Compound & System & Method & Remark & NQCC C_Q for ¹⁷O [MHz] & Quadrupolar asymmetry parameter η$_Q$ \\
\hline
InGaZnO$_4$ in a low-density amorphous state at 5.53 g/cm³ & O atom (bonded to 1 Ga and 2 Zn; 3.98 Å from the defect) at an O vacancy holding two H (charge +2; as one H on metal and a hydroxyl; the missing O was bonded to 1 Ga and 2 Zn; nearest metals Ga at 2.1 Å, Zn at 2.2 Å, Zn at 2.5 Å, Zn at 3.3 Å and Ga at 3.9 Å) & r²SCAN & such values missed their lab check; a learned potential made the glass; the sign means little, as η is near 1 & 4.93 & 0.91 \\